First-principles data

r2SCAN+rVV10+SOC run on O_Se point defect in unsupported puckered 2D GeSe (remark: one charge is never the lowest in HSE06 (negative U); such values missed their lab check) finished: transition level above valence band (0/-1) = 1.76 eV, transition level below conduction band (0/-1) = -0.19 eV, transition level relative to the vacuum level (0/-1) = -3.21 eV
B3LYP-D4/C-PCM with no outer waters run on [Au(C2O4)(OH)(H2O)] in water, square planar, singlet, ligand bound by 2 carboxyl O; ligand, in any protonation state: oxalate finished: shortest bond length from Au to the ligand's carboxyl O = 1.981 Å, longest bond length from Au to the ligand's carboxyl O = 2.027 Å, bond length from Au to hydroxide = 1.966 Å, bond length from Au to water = 2.059 Å